Task: estimate the r²SCAN result for Ga3InSr2 [Fmmm].
Answer: colour CIELAB (L*) 71, colour CIELAB (a*) 13, colour CIELAB (b*) 5 and colour CIELAB (C*) 14

Q: What does r²SCAN give for Cu5Ga3La2 [Ibam]?
A: The colour CIELAB (L*) is 79, the colour CIELAB (a*) is 5, the colour CIELAB (b*) is 6 and the colour CIELAB (C*) is 8.